DFT results

- a-SiO$_2$ with 1.4 free OH/nm², one impact of a neutral 50 eV Ar atom, incident at 55° from the normal, on a line that passes 1.36 Å from O 3.6 Å below the top and 1.60 Å from O 4.2 Å below the top, slab at 0 K, at the moment of the greatest force on the projectile: PBEsol on r2SCAN geometries (remark: not checked against measurements; one trajectory, not a mean; a learned potential made the glass) potential energy U, with U = 0 for the slab at rest and the projectile infinitely far away 19.55 eV
- bromine-terminated silicon (100) in the 2×1 reconstruction (one Br at each end of every dimer), one impact of a neutral 75 eV Ar atom, incident along the normal, aimed at a point 0.1 Å from the highest atom, which is Br, on a line that passes 0.10 Å from Br 2.1 Å above the top and 0.70 Å from Si at the top, slab at 0 K, at the moment of the greatest force on the projectile: PBEsol on r2SCAN geometries (remark: not checked against measurements; one trajectory, not a mean) potential energy U, with U = 0 for the slab at rest and the projectile infinitely far away 50.78 eV